{"compound": "Ba5CrN5", "space_group": "C2/m", "system": "substitutional Cs impurity at the Ba site (CsBa) (site 2 of 4), 1 in 20", "method": "optPBE-vdW", "total magnetic moment per cell [Bohr magnetons]": 0.998, "largest local spin magnetic moment μ_spin [Bohr magnetons]": 0.026}
{"compound": "SrAlVO5", "space_group": "C2/c", "system": "neutral V-on-Sr antisite, 32-atom cell", "method": "PBEsol", "total magnetic moment per cell [Bohr magnetons]": 3}
{"compound": "Li3TaO4", "space_group": "I-43m", "system": "Mg substituting for Li, 1 in 12", "method": "TASK", "total magnetic moment per cell [Bohr magnetons]": 1, "largest local spin magnetic moment μ_spin [Bohr magnetons]": 0.380}
{"compound": "AlSeI", "space_group": "C2/m", "system": "substitutional As impurity at the Se site (AsSe), 1 in 12", "method": "rVV10", "remark": "doubtful", "total magnetic moment per cell [Bohr magnetons]": 0.190, "largest local spin magnetic moment μ_spin [Bohr magnetons]": 0.029}
{"compound": "Cs2MgI4", "space_group": "I4/mmm", "system": "neutral Mg-site vacancy (VMg), 35-atom cell", "method": "PBEsol", "remark": "doubtful: the moment doesn't fit the electron count, so bands are partly filled on this k-mesh", "total magnetic moment per cell [Bohr magnetons]": 1.495, "largest local spin magnetic moment μ_spin [Bohr magnetons]": 0.266}
{"compound": "La3MnGaS7", "space_group": "P6_3", "system": "neutral O in an interstitial position (O_i), 24-atom cell", "method": "r2SCAN+rVV10", "remark": "not the ground state", "total magnetic moment per cell [Bohr magnetons]": 10, "largest local spin magnetic moment μ_spin [Bohr magnetons]": 4.391}
{"compound": "beta-Ga2Se3", "system": "substitutional Cd impurity at the Ga site (CdGa) (site 2 of 2), 1 in 20", "method": "r2SCAN+rVV10", "total magnetic moment per cell [Bohr magnetons]": 0.902, "largest local spin magnetic moment μ_spin [Bohr magnetons]": 0.251}
{"compound": "Na2LiScCl6", "space_group": "R3", "system": "Sr substituting for Na (site 2 of 2), 1 in 6", "method": "PBEsol", "total magnetic moment per cell [Bohr magnetons]": 1, "largest local spin magnetic moment μ_spin [Bohr magnetons]": 0.317}
{"compound": "Ag2Ga2STe3", "space_group": "C2", "system": "substitutional As impurity at the Te site (AsTe) (site 1 of 2), 1 in 12", "method": "optPBE-vdW", "remark": "doubtful: the moment doesn't fit the electron count, so bands are partly filled on this k-mesh", "total magnetic moment per cell [Bohr magnetons]": 0.889, "largest local spin magnetic moment μ_spin [Bohr magnetons]": 0.182}
{"compound": "chalcopyrite CuAlS2", "space_group": "I-42d", "system": "substitutional Ge impurity at the Cu site (GeCu), 1 in 10", "method": "PBEsol", "remark": "doubtful: the moment doesn't fit the electron count, so bands are partly filled on this k-mesh", "total magnetic moment per cell [Bohr magnetons]": 0.852, "largest local spin magnetic moment μ_spin [Bohr magnetons]": 0.166}
{"compound": "delafossite CuGaO2", "system": "substitutional Hg impurity at the Ga site (HgGa), 14.3% Hg", "method": "TM", "remark": "doubtful: the cell isn't fully relaxed", "total magnetic moment per cell [Bohr magnetons]": 1, "largest local spin magnetic moment μ_spin [Bohr magnetons]": 0.124}
{"compound": "K2AuSb", "space_group": "Cmcm", "system": "neutral K interstitial (K_i), 32-atom cell", "method": "r2SCAN+D3(BJ)-ATM", "remark": "doubtful: the moment doesn't fit the electron count, so bands are partly filled on this k-mesh", "total magnetic moment per cell [Bohr magnetons]": 0.501, "largest local spin magnetic moment μ_spin [Bohr magnetons]": 0.060}
{"compound": "K2Mn3S4", "space_group": "P2/c", "system": "neutral S vacancy (site 2 of 2), 36-atom cell", "method": "PBEsol", "remark": "not the ground state", "total magnetic moment per cell [Bohr magnetons]": 58, "largest local spin magnetic moment μ_spin [Bohr magnetons]": 4.196}
{"compound": "wurtzite InAs", "system": "substitutional Se impurity at the In site (SeIn), 1 in 18", "method": "r2SCAN+rVV10", "remark": "doubtful: the moment doesn't fit the electron count, so bands are partly filled on this k-mesh", "total magnetic moment per cell [Bohr magnetons]": 0.750, "largest local spin magnetic moment μ_spin [Bohr magnetons]": 0.201}
{"compound": "Sr2FeNbO6", "space_group": "P2_1/c", "system": "neutral Sr antisite on the Nb site (SrNb), 40-atom cell", "method": "r2SCAN", "remark": "not the ground state; doubtful: the run may have ended in a false, metastable or unconverged electronic or spin state", "total magnetic moment per cell [Bohr magnetons]": 13, "largest local spin magnetic moment μ_spin [Bohr magnetons]": 3.282}
{"compound": "K2SCl6", "space_group": "Fm-3m", "system": "substitutional Se impurity at the Cl site (SeCl), 1 in 24", "method": "SCAN+rVV10", "total magnetic moment per cell [Bohr magnetons]": 1, "largest local spin magnetic moment μ_spin [Bohr magnetons]": 0.477}
{"compound": "Li2SnS3", "space_group": "C2/c", "system": "neutral Sn-site vacancy (VSn) (site 2 of 2), 24-atom cell", "method": "r2SCAN", "total magnetic moment per cell [Bohr magnetons]": 4, "largest local spin magnetic moment μ_spin [Bohr magnetons]": 0.557}
{"compound": "VSe2", "system": "neutral vanadium-site vacancy (v_V) in a sheet, 36-atom cell", "method": "PBEsol", "remark": "doubtful: the moment doesn't fit the electron count, so bands are partly filled on this k-mesh", "total magnetic moment per cell [Bohr magnetons]": 4.603, "largest local spin magnetic moment μ_spin [Bohr magnetons]": 0.587}
{"compound": "wurtzite-stannite Cu2ZnGeS4", "space_group": "Pmn2_1", "system": "substitutional Fe impurity at the Cu site (FeCu), 1 in 8", "method": "r2SCAN+rVV10", "total magnetic moment per cell [Bohr magnetons]": 3, "largest local spin magnetic moment μ_spin [Bohr magnetons]": 2.776}
{"compound": "Ga4Se3S", "space_group": "P-6m2", "system": "Cd substituting for Ga (site 2 of 4), 3.12% Cd", "method": "MVS", "remark": "doubtful", "total magnetic moment per cell [Bohr magnetons]": 0.125, "largest local spin magnetic moment μ_spin [Bohr magnetons]": 0.018}
{"compound": "stannite Cu2ZnSnSe4", "system": "substitutional Fe impurity at the Cu site (FeCu), 1 in 10", "method": "PBEsol", "remark": "doubtful: the moment doesn't fit the electron count, so bands are partly filled on this k-mesh", "total magnetic moment per cell [Bohr magnetons]": 3.37, "largest local spin magnetic moment μ_spin [Bohr magnetons]": 2.833}
{"compound": "α-V2O5", "space_group": "Pmmn", "system": "substitutional Te impurity at the vanadium site (Te_V), 1 in 8", "method": "r2SCAN", "total magnetic moment per cell [Bohr magnetons]": 1}
{"compound": "IrNi2", "space_group": "I4/mmm", "system": "substitutional Pt impurity at the Ir site (PtIr), 20% Pt", "method": "PBEsol", "remark": "doubtful", "total magnetic moment per cell [Bohr magnetons]": 2.031, "largest local spin magnetic moment μ_spin [Bohr magnetons]": 0.187}
{"compound": "MgAgAs-type TiPtGe", "system": "substitutional Gd impurity at the Ti site (GdTi), 1 in 8", "method": "PBEsol", "remark": "doubtful", "total magnetic moment per cell [Bohr magnetons]": 7.771, "largest local spin magnetic moment μ_spin [Bohr magnetons]": 6.940}